Simulation summary

α-As2Te3 (C2/m, monoclinic), sodium interstitial by DD-RSH-CAM (remark: this charge state isn't settled) → dNN(Na–Te) at q = +1 2.98 angstrom, dNN(Na–As) at q = -1 2.76 angstrom